First-principles data

## Pb3Cd2Sn3S8 (Cm)
DFT-LDA results
calculated bandgap energy: 0.2 eV

## In3B2Sb5 (I-4m2)
HSE results
DOS near EF (about ±0.2 eV): 0.036 states/eV per atom

## CsCl-type RhIn, (110) biaxial strain, ε = +0.5%
SevenNet-0 (machine-learned potential) results
elastic strain energy: 0.525 meV per atom
average in-plane normal stress (+ tensile, − compressive): 0.979 GPa

## Cu2ZnGeSTe3 (Cm), +2.4% biaxial strain in the (001) plane
MACE-MPA-0 (machine-learned potential) results
mean atomic volume: 26 Å³ per atom

## PdHF6 (C2/m), (001) biaxial strain, ε = -1.5%
optB88-vdW results
remark: doubtful: the average over energy may be far from the value at the Fermi level itself, and can even change the other way
DOS near EF (about ±0.2 eV): 0.747 states/eV per atom

## Mg6Rh8ZnCd (Cmmm)
MACE-MPA-0 (machine-learned potential) results
polycrystalline shear modulus in the Voigt-Reuss-Hill approximation: 59.41 GPa
Young's modulus (Voigt–Reuss–Hill average): 151.7 GPa
ν_VRH: 0.276
longitudinal sound velocity vl (polycrystalline): 4.988 km s⁻¹
transverse acoustic velocity vT in polycrystalline form: 2.773 km s⁻¹
Debye temperature from elastic constants: 369.5 K

## Al4B3Sb7 (Imm2)
WC results
direction-averaged hole mass mh (harmonic mean): 0.141 mₑ

## Ag7Ni (C2/m)
HSE results
formation energy from the elements: 0.1 eV per atom

## UNiCu4 (F-43m)
MACE-MPA-0 (machine-learned potential) results
mean atomic volume: 14 Å³ per atom

## L10 VIr (P4/mmm)
GGA-PBEsol results
C13: 233.5 GPa
C33: 442.0 GPa
C44: 166.4 GPa
ν_VRH: 0.304
longitudinal sound velocity vl (polycrystalline): 5.676 km s⁻¹
transverse acoustic velocity vT in polycrystalline form: 3.013 km s⁻¹

## Sn2Cd3STe4 (C2/m)
SevenNet-l3i5 (machine-learned potential) results
polycrystalline shear modulus in the Voigt-Reuss-Hill approximation: 16.80 GPa
Young's modulus (Voigt–Reuss–Hill average): 40.74 GPa
ν_VRH: 0.213
longitudinal sound velocity vl (polycrystalline): 2.688 km s⁻¹
transverse acoustic velocity vT in polycrystalline form: 1.624 km s⁻¹
Debye temperature from elastic constants: 173.7 K

## Sc5PtAg4 (P4/mmm)
PET-OMat-S (machine-learned potential) results
lowest optical phonon frequency at Γ (imaginary shown as negative): 43.23 cm⁻¹